At the DFT (r2SCAN) level, Ga2B3N3P2 in I-4m2, #119 (at 6 GPa) shows a calculated energy band gap of 0.00 eV.
According to SOGGA11-X, InGa6As6Sb in R3m, #160 (at 8 GPa) has a calculated energy band gap of 2.54 eV.
According to DFT (r2SCAN), Fe2Co3 in R-3m, #166 has a calculated energy band gap of 0.00 eV.
According to HISS, C6H6N4O2 in P-1 (-1.5% biaxial strain in the (001) plane) has a calculated energy band gap of 4.60 eV.
At the hybrid DFT (HSE06) level, KNbO3 in Amm2, #38 (remark: doubtful: a reported test of magnetic order or of stability may not show what is said of it) shows a calculated energy band gap of 3.58 eV.
At the WC level, La2NiGa10 in I4/mmm, #139 (+3% biaxial strain in the (100) plane) shows a calculated energy band gap of 0.00 eV.
According to HSE06+D3(BJ), Hf2NbS3Te3 in P3m1 (-1% biaxial strain in the (0001) plane) has a calculated energy band gap of 0.00 eV.
According to hybrid DFT (HSE06), TiCu2 in Cmcm (+1.5% uniaxial strain along [001], other dimensions held) has a calculated energy band gap of 0.00 eV.